Calculated properties

r²SCAN+rVV10 predicts that the etch step CH3F(g) → CH3 (on 3 Cu) + F (on 3 Cu) (CH3F breaking its C-F bond) on bare Cu(111) (0.88 nm² cell) (remark: not checked against measurements) has an E_ads before reaction (negative = bound) of -0.28 eV and a reaction energy relative to the separated reactants of -0.93 eV.